DFT results

Formula & Space group & Method & B$_0$ [GPa] \\
\hline
C$_{14}$H$_{14}$N$_2$NiO$_5$S$_2$ & P$\bar{1}$ & r²SCAN+rVV10 & 15 \\